{"compound": "tetragonal Hf5MoFe4 (110)", "space_group": "P4/mmm", "system": "8.8 Å thick layer", "method": "r2SCAN+rVV10", "work function [eV]": 4.61}